IGZO (P2/m, #10), Zn monovacancy complexed with a Zn monovacancy, Ga and Zn ordered in rows, charge -1, spin 1/2, about C1 symmetry, nucleus: In with 6 O at 2.08 to 2.27 Å, 4.67 Å from the atom with the most spin / PBEsol on HSE06 geometries (remark: the isotropic part lacks core polarization) / isotropic ¹¹⁵In hyperfine coupling a: 2.63 MHz / axial ¹¹⁵In hyperfine coupling b (A∥ = a + 2b): 1.03 MHz
bixbyite indium oxide, H in an interstitial position complexed with an O self-interstitial, charge 0, spin 1/2, about C1 symmetry, nucleus: In with 6 O at 2.13 to 2.21 Å, 2.13 Å from the atom with the most spin / PBEsol on HSE06 geometries (remark: this charge is never the stable one; the isotropic part lacks core polarization) / isotropic ¹¹⁵In hyperfine coupling a: -129 MHz / axial ¹¹⁵In hyperfine coupling b (A∥ = a + 2b): 0.62 MHz